DFT results

Calculations on ordered CaTe0.25Se0.75 [No. 221] with r2SCAN yield a formation energy of -2.19 eV/atom.
With MACE-MPA-0 (machine-learned potential), we obtain for the yttrium tin selenide Y2SnSe4 [No. 12] a formation energy of -1.46 eV/atom.
Calculations on Sn3Se2I2 [C2/m] with r2SCAN (remark: doubtful: it includes the strain energy of another functional's geometry) yield a formation energy of -0.52 eV/atom.
With HSE06, we obtain for Al2 Ir2 Ni1 Ta3 Zn1 [No. 38] a formation energy of -0.62 eV/atom.
Calculations on the copper niobium oxide Cu3Nb2O8 [No. 2] with HSE06 (remark: not the ground state) yield a formation energy of -1.81 eV/atom.
With r2SCAN, we obtain for the zirconium lead oxide ZrPb3O8 [No. 21] a formation energy of -1.58 eV/atom.
With PBEsol, we obtain for the silver nickel phosphide AgNiP [No. 216] a formation energy of 0.03 eV/atom.
With PBEsol+D3(BJ), we obtain for Cd2HgZnTe3S [Pmm2] a formation energy of -0.31 eV/atom.
With PBEsol, we obtain for GaB4N3P2 [Imm2] a formation energy of -0.25 eV/atom.
Calculations on the platinum selenide PtSe [No. 160] with SevenNet-0 (machine-learned potential) yield a formation energy of -0.23 eV/atom.
Calculations on YLu2Cd3 intermetallic [No. 164] with PET-OMat-S (machine-learned potential) yield a formation energy of -0.32 eV/atom.
With PET-MAD-S 1.6 (machine-learned potential), we obtain for ordered Ta2W0.5Mo0.5 [No. 123] a formation energy of -0.12 eV/atom.
With r2SCAN, we obtain for ZnSnS2 [C2/m] a formation energy of -0.49 eV/atom.
Calculations on the zirconium tin carbide ZrSn2C3 [No. 44] with PET-OMat-S (machine-learned potential) yield a formation energy of 0.48 eV/atom.
Calculations on Ca2Pd3Au intermetallic [No. 166] with r2SCAN yield a formation energy of -0.75 eV/atom.
With AM05, we obtain for C2 P1 Sb1 Ti4 [No. 187] (remark: doubtful: it includes the strain energy of another functional's geometry) a formation energy of -0.93 eV/atom.
With r2SCAN+D3(BJ), we obtain for Ga1 Sb1 Te3 [No. 11] a formation energy of -0.17 eV/atom.
With r2SCAN, we obtain for Cu2Ta3 intermetallic [No. 164] a formation energy of 0.47 eV/atom.
With HSE06, we obtain for PdCd intermetallic [No. 51] (remark: doubtful: it includes the strain energy of another functional's geometry) a formation energy of -0.57 eV/atom.
Calculations on TaPdGeSi [Pmn21] with PET-MAD-S 1.6 (machine-learned potential) yield a formation energy of -0.22 eV/atom.
With vdW-DF-cx, we obtain for As4Se3 [R-3m] (remark: doubtful: it includes the strain energy of another functional's geometry) a formation energy of -0.08 eV/atom.
Calculations on LaIrAl5 [P4/mmm] with r2SCAN+SOC yield a formation energy of -0.62 eV/atom.
Calculations on Ni3InAl2 intermetallic [No. 123] with SCAN+rVV10 yield a formation energy of -0.56 eV/atom.
Calculations on Li2MgGeS4 [I-4] with HSE06 yield a formation energy of -1.14 eV/atom.
Calculations on In2NiCu intermetallic [No. 123] with PBEsol yield a formation energy of -0.01 eV/atom.
With BLYP+D3(BJ), we obtain for Ca4 Ge1 O8 Si1 [No. 22] a formation energy of -3.14 eV/atom.
Calculations on Ti2MoNbRu4 intermetallic [No. 123] with HSE06 yield a formation energy of -0.46 eV/atom.
With PBEsol+SOC, we obtain for PbCd2STe2 [P3m1] a formation energy of -0.33 eV/atom.
With r2SCAN, we obtain for the potassium lithium thorium oxide K2Li2ThO4 [No. 12] a formation energy of -2.49 eV/atom.
With r2SCAN+rVV10, we obtain for the zirconium tantalum tin selenide ZrTaSnSe6 [No. 156] a formation energy of -0.94 eV/atom.
Calculations on Pb5 S2 Se1 Te2 [No. 12] with HSE06 (remark: doubtful: it includes the strain energy of another functional's geometry) yield a formation energy of -0.51 eV/atom.
With PBEsol, we obtain for BaMgTl3 intermetallic [No. 119] a formation energy of -0.28 eV/atom.